Simulation summary

Calculations on BaAlGaB2O7 [R3] with PBEsol+D3(BJ) yield a formation energy per atom of -2.6 eV per atom. With QSGW, we obtain for ZrSSe [P2$_1$/m, no. 11] (+1.5% isotropic strain within the (100) plane) (remark: doubtful: the step to a band edge, which was taken from another method's bands, may not hold here) a calculated band gap E$_g$ of 1.8 eV. In the lab, ZrSSe (P-3m1) shows a band gap of 1.46 eV (single crystal, n-type, approximate).